DFT results

1. BaSr2Au2As2 [Immm]: PBE ΔHf -0.94 eV per atom
2. Bi2MnGaO6 [Cm]: r2SCAN+rVV10 D_calc 8.28 g/cm3, energy of cohesion 4.57 eV per atom